Relaxed structures from a DFT study of the aqueous oxidation of the Ge-H bond of Ge(OH)3-H by peracetic acid; 3 further explicit waters

They can include metastable forms and fragments. Learned potentials proposed many of the starting structures.

An intermediate (2 C, 1 Ge, 14 H and 9 O atoms, singlet), relaxed in B3LYP-D4 in a continuum of water:
26
pbc="F F F"
O -0.363 -1.457 -0.75
Ge 0.046 -0.017 -1.76
O 0.089 1.537 -0.84
O -1.999 0.202 -1.922
H 0.118 -0.028 -3.282
O 1.975 -0.309 -1.695
O 2.487 -0.737 -0.421
C 2.922 0.267 0.366
C 3.585 -0.268 1.598
O 2.783 1.444 0.087
O -3.339 0.411 0.27
O -2.461 -2.118 0.894
O -1.412 1.993 1.399
H 0.442 -1.866 -0.393
H 1.018 1.738 -0.603
H -2.26 0.918 -2.525
H -2.552 0.318 -1.064
H 3.176 0.254 2.474
H 3.453 -1.352 1.7
H 4.66 -0.036 1.532
H -3.169 -0.503 0.604
H -2.732 0.987 0.797
H -1.711 -1.943 0.276
H -2.968 -2.833 0.48
H -0.821 1.821 0.624
H -0.966 1.577 2.152
